Computed values

We ran PBE on WVS2Se2 (P-6m2) and found that its DOS within ~0.4 eV of E_F is 0.237 states/eV per atom, its spin polarization P close to the Fermi level is -12.04 % and its max. atomic spin moment m_s is 1.065 Bohr magnetons.
When In substituting for Al in W3AlC2 (P63/mmc) (25% In) is calculated with r2SCAN, the DOS within ~0.4 eV of E_F is 0.587 states/eV per atom.
When molybdenum at the titanium position (MoTi) (site 2 of 4) in Ti6CN5 (P2/m) (on 1 of 12 sublattice sites) is calculated with PBE, the DOS within ~0.4 eV of E_F is 0.396 states/eV per atom.
We ran PBEsol on a neutral niobium antisite on the copper site (NbCu) in Nb2CuAl (Pmmm) (supercell of 32 atoms) and found that its DOS within ~0.4 eV of E_F is 0.652 states/eV per atom.
When Sc2Pt (Pnma) is calculated with PBEsol, the DOS within ~0.4 eV of E_F is 1.010 states/eV per atom.
When a 2D sheet of Y2BNBr2 is calculated with vdW-DF-cx, the DOS within ~0.4 eV of E_F is 0.294 states/eV per atom.
When a neutral vacancy on the carbon sublattice (VC) (site 2 of 3) in Ge2PbC3 (P3m1) (supercell of 24 atoms) is calculated with vdW-DF-cx, the DOS within ~0.4 eV of E_F is 0.212 states/eV per atom.
When niobium at the hafnium position (NbHf) in ordered Hf0.5Ti0.5Si (P21/m) (on 1 of 8 sublattice sites) is calculated with r2SCAN, the DOS within ~0.4 eV of E_F is 0.340 states/eV per atom.